DFT-r2SCAN gives Ag2CdO4 in Pbcm a volume of 12.7 Å³ per atom.
DFT-HSE06 predicts that Ag2AuI3 in Cmc21 has a theoretical least direct gap of 2.72 eV.
DD-RSH-CAM with spin-orbit coupling predicts that KInBr2 in Pnma has a theoretical excess of the least direct gap over the band gap by DD-RSH-CAM of 0.06 eV.
DFT-r2SCAN gives GdBiAl2O6 in R3 a shear modulus of 110 GPa and a Young's modulus of 272 GPa.
a fit to the RPA's screening (on r2SCAN's bands) predicts that BiSn2Se2Br3 in Cmc21 has an inverse range of the screening of 1.14 Å⁻¹.
DFT-PBE gives LuYCo10 in P6/mmm an energy of formation of -0.11 eV per atom.
r2SCAN+U predicts that Li2AlMoO4 in P4122 has a volume of 9.2 Å³ per atom.
the learned potential PET-MAD, at its own relaxed structure and not DFT's predicts that Tl2SeO3 in C2/m has a volume in a learned potential, at its own relaxed structure of 21.81 Å³ per atom, a formation energy in a learned potential, at its own relaxed structures of -0.918 eV per atom and an energy above rivals in a learned potential, at its own relaxed structures of -53 meV per atom.
DFT-r2SCAN gives TaNF in Cc a volume of 13.0 Å³ per atom.
the Bethe-Salpeter equation (on r2SCAN's bands, from G0W0's gap) gives Na2C2O4 in P-1 (gap: G0W0) a theoretical photon energy of the first bright exciton (counted from G0W0's gap) of 6.71 eV.
DFT-r2SCAN gives LiBaAs3P4 in P-1 a net moment of 0.00 μB per atom.
DFT-r2SCAN predicts that RbAl2PS6 in I422 has a shear modulus of 8 GPa and a Young's modulus of 19 GPa.
r2SCAN+rVV10 predicts that ordered K2Cd0.5Zn0.5S2 in I-4 has a theoretical band gap of 2.63 eV.
r2SCAN+U+rVV10 gives GaCl in Fm-3m a density of 3.27 g/cm³.
r2SCAN+rVV10 gives δ-AuSn in P63/mmc a density of 11.59 g/cm³, a cohesive energy of 3.78 eV/atom and a states at Fermi level of 0.32 per eV per atom. Experimentally, it has a density of 11700 kg/m³ (δ).
HSE06+D3 gives TlCuFe2S4 in Fmm2 a theoretical least direct gap of 1.98 eV and a density of 4.09 g/cm³.